a-InGaZnO<sub>4</sub> cooled at a rate of 3 × 10¹² K/s, O atom (bonded to 1 Ga and 3 Zn; 3.72 Å from the defect) at interstitial H (charge +1; as a hydroxyl; nearest metals Zn at 2.4 Å, In at 2.6 Å, In at 2.7 Å, In at 2.8 Å and In at 2.8 Å)
functional: r2SCAN
remark: not checked against measurements; a learned potential made the glass; without the cell's charged background, about 0.2 eV higher per unit of positive charge; with the core hole its sign may differ
initial-state O 1s binding-energy shift (relative to its element's mean in the defect-free film): -0.21 eV
initial-state O 1s binding-energy shift (relative to the same atom without the defect): 0.06 eV